Computed values

Task: estimate the harmonic transition-state theory on r2SCAN+rVV10//rev-vdW-DF2 result for the bond scission of adsorbed SiHOH that gives SiOH* and H* on tungsten (110) (remark: the same calculation in rev-vdW-DF2 missed its lab check on barriers).
Answer: 200 °C forward rate constant, log10(k/s⁻¹) 12.9, 300 °C forward rate constant, log10(k/s⁻¹) 12.9, 400 °C forward rate constant, log10(k/s⁻¹) 13.0 and log10 of the reverse rate constant in s⁻¹ at 300 °C, per site at unit coverages 8.7

Task: estimate the harmonic transition-state theory on rev-vdW-DF2 result for Rh(C2H5)F5* dissociation into RhF5* and C2H5* on Rh(111) (remark: this method missed its lab check on barriers; a much lower path may exist).
Answer: 200 °C forward rate constant, log10(k/s⁻¹) -1.3, 300 °C forward rate constant, log10(k/s⁻¹) 1.0, 400 °C forward rate constant, log10(k/s⁻¹) 2.7 and log10 of the reverse rate constant in s⁻¹ at 300 °C, per site at unit coverages -2.9